{"formula": "Fe3Ni3Ga2", "sg": "Fmmm", "xc": "HSEsol", "remark": "doubtful: it relaxed to a cell whose proportions differ from the given one's by over 8%", "magnetic moment per atom [μB/atom]": 1.40}
{"formula": "VFeCoIn", "sg": "F-43m", "xc": "TASK", "remark": "not the ground state; doubtful", "magnetic moment per atom [μB/atom]": 0.54}